Simulation summary

hafnium niobium carbide HfNb₂C₃ (Immm), H interstitial defect (Hᵢ)
functional: DFT-r2SCAN
H binding energy (one added atom): -1.51 eV
excess volume of the cell with one added H atom over the pristine cell: 3.6 Å³
change in total magnetization of the cell upon insertion of one H atom: 0.00 Bohr magnetons

osmium silicide OsSi (Pm3̄m), H interstitial defect (Hᵢ)
functional: DFT-r2SCAN
H binding energy (one added atom): -1.98 eV
excess volume of the cell with one added H atom over the pristine cell: 4.3 Å³
change in total magnetization of the cell upon insertion of one H atom: 0.00 Bohr magnetons

nickel zinc arsenide NiZnAs (F4̄3m), H interstitial defect (Hᵢ)
functional: revTPSS
remark: in a cell of 12 atoms
H binding energy (one added atom): -0.92 eV
excess volume of the cell with one added H atom over the pristine cell: 3.2 Å³

W₂MoGeSi₅ (Cmmm), H interstitial defect (Hᵢ)
functional: DFT-r2SCAN
H binding energy (one added atom): -1.38 eV
excess volume of the cell with one added H atom over the pristine cell: 3.3 Å³
change in total magnetization of the cell upon insertion of one H atom: 0.00 Bohr magnetons

intermetallic Sc₂Pd₃Ga (P3̄m1), H interstitial defect (Hᵢ)
functional: DFT-r2SCAN
H binding energy (one added atom): 0.24 eV
excess volume of the cell with one added H atom over the pristine cell: 2.7 Å³
change in total magnetization of the cell upon insertion of one H atom: 0.00 Bohr magnetons

Zr₃Os₃SiP₂ (P6̄2m), H interstitial defect (Hᵢ)
functional: DFT-r2SCAN
H binding energy (one added atom): -0.67 eV
excess volume of the cell with one added H atom over the pristine cell: 2.1 Å³
change in total magnetization of the cell upon insertion of one H atom: 0.00 Bohr magnetons

magnesium hafnium zirconium nitride MgHfZr₂N₄ (P4/mmm), H interstitial defect (Hᵢ)
functional: DFT-r2SCAN
H binding energy (one added atom): -1.67 eV
excess volume of the cell with one added H atom over the pristine cell: 3.1 Å³
change in total magnetization of the cell upon insertion of one H atom: 0.00 Bohr magnetons

zirconium cobalt boride ZrCo₃B₂ (R3̄m), H interstitial defect (Hᵢ)
functional: DFT-r2SCAN
remark: in a cell of 18 atoms
H binding energy (one added atom): -0.23 eV
excess volume of the cell with one added H atom over the pristine cell: 2.6 Å³

La7Ni16 (I-42m), interstitial H
functional: DFT-r2SCAN
H binding energy (one added atom): 0.42 eV
excess volume of the cell with one added H atom over the pristine cell: 3.9 Å³
change in total magnetization of the cell upon insertion of one H atom: 0.00 Bohr magnetons

gold aluminum silicide Au₂Al₃Si (Pn3̄m), H interstitial defect (Hᵢ)
functional: DFT-r2SCAN
remark: sensitive to the k-mesh
H binding energy (one added atom): -1.10 eV

WRe3Fe4P4 (Pmc21), interstitial H
functional: DFT-r2SCAN
H binding energy (one added atom): -1.11 eV
excess volume of the cell with one added H atom over the pristine cell: 2.8 Å³
change in total magnetization of the cell upon insertion of one H atom: 0.00 Bohr magnetons

NbNiSn (F-43m), interstitial H
functional: DFT-r2SCAN
H binding energy (one added atom): -0.48 eV
excess volume of the cell with one added H atom over the pristine cell: 4.9 Å³
change in total magnetization of the cell upon insertion of one H atom: 0.00 Bohr magnetons

rhenium ruthenium aluminum silicide ReRuAlSi₂ (I4mm), H interstitial defect (Hᵢ)
functional: DFT-PBEsol
H binding energy (one added atom): -0.71 eV
excess volume of the cell with one added H atom over the pristine cell: 4.4 Å³
change in total magnetization of the cell upon insertion of one H atom: 0.00 Bohr magnetons

intermetallic Li₅Au₆Al (P2/m), H interstitial defect (Hᵢ)
functional: DFT-r2SCAN
H binding energy (one added atom): -0.08 eV
excess volume of the cell with one added H atom over the pristine cell: 2.0 Å³
change in total magnetization of the cell upon insertion of one H atom: 0.00 Bohr magnetons

intermetallic Sm₃Y₂Pt₂Bi (I4̄2m), H interstitial defect (Hᵢ)
functional: DFT-r2SCAN
remark: 4f moments left out
H binding energy (one added atom): 1.11 eV
excess volume of the cell with one added H atom over the pristine cell: 0.8 Å³
change in total magnetization of the cell upon insertion of one H atom: 0.00 Bohr magnetons

intermetallic TiZnGa₂ (P4₂/mmc), H interstitial defect (Hᵢ)
functional: DFT-r2SCAN
H binding energy (one added atom): -1.04 eV
excess volume of the cell with one added H atom over the pristine cell: 3.4 Å³
change in total magnetization of the cell upon insertion of one H atom: 0.00 Bohr magnetons